r²SCAN run on MgTi(BO3)2 (R-3, #148) finished: calculated energy gap = 3.4 eV
r²SCAN run on Ca2Pd2O5 (Pm, #6) finished: mean atomic volume = 13 Å3/atom
r²SCAN+rVV10 run on BiPtAlSe4 (P-1) finished: mean atomic volume = 25 Å3/atom
r²SCAN+rVV10 run on Sc3Zr3Si2P4S24Cl (P1, #1) finished: calculated energy gap = 1.8 eV